DFT results

1. TiTa (Cmmm, orthorhombic): PBEsol+SOC average DOS within approximately ±0.2 eV of the Fermi level 1.587 states/eV per atom, average Fermi velocity 3.669 10⁵ m/s
2. CoFe<sub>2</sub> (Fmmm, orthorhombic), -2% biaxial strain parallel to (001): MEAM (force field) volume 11.2 Å3/atom
3. PdHg<sub>2</sub>Zn (Pmm2, orthorhombic), +3% biaxial strain parallel to (001): PET-OMat-S (machine-learned potential) volume 19.1 Å3/atom
4. Ir<sub>2</sub>Pd (I4/mmm, tetragonal), +0.8% biaxial strain parallel to (001): PBE+SOC calculated band-gap energy 0.00 eV